{"formula": "aqueous-phase Si–C scission by F⁻ in the Si(OH)F2-CH2SiH3 cluster model of SiC or SiCO", "case": "microsolvated by 3 extra waters, 1 mol/L etchant, associative route", "xc": "r²SCAN-D4/SMD//B3LYP-D4", "remark": "this method missed its lab check", "Gibbs free energy of the reactant complex relative to the separated reactants at 25 °C [kJ mol⁻¹]": 5.8, "Gibbs free energy change at 25 °C from the separated reactants to transition state 1 (Si-F bond-forming step) [kJ mol⁻¹]": 20.0, "Gibbs energy of the addition intermediate at 25 °C measured from the isolated reactants [kJ mol⁻¹]": 1.3, "Gibbs energy of the second transition state relative to the separated reactants (Si-O forms, Si-C breaks and H transfer, 25 °C) [kJ/mol]": 121.2, "relative Gibbs energy of the post-reaction complex (25 °C, separated reactants as zero) [kJ mol⁻¹]": -92.0}
{"formula": "the reaction CHNH* → CH* + NH* on Al/Ni-terminated NiAl(110)", "xc": "harmonic transition-state theory on optB88-vdW//rev-vdW-DF2", "remark": "the same calculation in rev-vdW-DF2 missed its lab check on barriers", "200 °C forward rate constant, log10(k/s⁻¹)": 4.4, "300 °C forward rate constant, log10(k/s⁻¹)": 5.9, "400 °C forward rate constant, log10(k/s⁻¹)": 7.0, "log10 of the reverse rate coefficient in s⁻¹ per surface site at 300 °C, for unit coverages of the reacting species": 1.5}
{"formula": "amorphous 2:1:2 indium-gallium-zinc oxide", "case": "In atom (bonded to 6 O at 2.06 to 2.38 Å), pristine, quenched model 1", "xc": "LAK on r²SCAN geometries", "remark": "such values missed their lab check, which had only other elements; a learned potential made the glass", "nuclear quadrupole interaction constant C_Q(¹¹⁵In) [MHz]": -277}
{"formula": "the aqueous equilibrium [In(H2O)6]³⁺ + C6H12NO4⁻ ⇌ [In(C6H12NO4)(H2O)3]²⁺ + 3 H2O", "case": "ligand, in any protonation state: bicinate", "xc": "ωB97M-V/SMD//B3LYP-D4 with 12 explicit outer waters", "remark": "this method missed its lab check; the method's mean absolute error on like measurements is 1.8 log units", "log10 K_assoc at T = 25 °C": 11.1, "standard free energy of reaction (ΔG°_r, 25 °C) [kJ mol⁻¹]": -63.4}
{"formula": "monoclinic Ga2O3", "case": "defect pair of an O interstitial and Al incorporated on the Ga sublattice (O_i–Al_Ga), lowest-energy configuration for each charge state", "xc": "DD-r²SCAN", "remark": "not checked against measurements", "(0/-2) CTL above the VBM [eV]": 3.95, "pressure coefficient of the (0/-2) transition level relative to the valence band maximum [meV/GPa]": 3, "pressure coefficient of the energy separation from the (0/-2) level up to the CBM [meV/GPa]": 42}
{"formula": "ZnF2/W(110) adsorption system", "xc": "r²SCAN+rVV10//rev-vdW-DF2", "remark": "the same calculation in rev-vdW-DF2 missed its lab check; an adsorbate has partly split; some starts fell apart, so it may be short-lived", "adsorption energy (negative values indicate binding) [eV]": -2.94, "formation energy relative to Zn(s), HF(g) and H2(g) [eV]": -2.36}
{"formula": "loss of C6H6 from Mo(C6H6)2 to give Mo(C6H6) in the gas phase", "xc": "ωB97M-V//ωB97X-D3(BJ)", "remark": "not checked against measurements", "bond dissociation energy at 0 K [eV]": 3.33}
{"formula": "wurtzite-type GaN with scandium substituted on 33.3% of the cation sites", "case": "(0001)-oriented film at +3% biaxial strain, single Ga32Sc16N48 special quasirandom structure", "xc": "LDA", "remark": "not checked against measurements", "lattice parameter a [angstrom]": 3.368, "c-axis lattice parameter [angstrom]": 4.951}